Computed values

A native Si interstitial adjacent to substitutional Sb (Si$_{\mathrm{i}}$–Sb$_{\mathrm{Si}}$) in silicon-I (spin-polarized, total moment 1 μB at charge state +2 and 0 μB at charge state +1) was studied in HSE (remark: it has rearranged away from the named sites; the pair isn't bound at some charges; such barriers missed their lab check, and real ones can be far lower), where its ΔE$_b$ for e⁻ capture (Marcus), initial charge state +2 equals 0.56 eV and its Marcus hole-capture barrier, q = +1 equals 0.01 eV.
The F interstitial adjacent to a Si-on-C antisite (F$_{\mathrm{i}}$–Si$_{\mathrm{C}}$) in 4H-silicon carbide (k configuration on the C sublattice, M(q = +3) = 0 μ_B, M(q = +2) = 1 μ_B) was studied in DD-r2SCAN (remark: one charge is never the lowest (negative U); from an extrapolated curve; such barriers missed their lab check, and real ones can be far lower), where its ΔE$_b$ for e⁻ capture (Marcus), initial charge state +3 equals 0.14 eV and its Marcus hole-capture barrier, q = +2 equals 0.03 eV.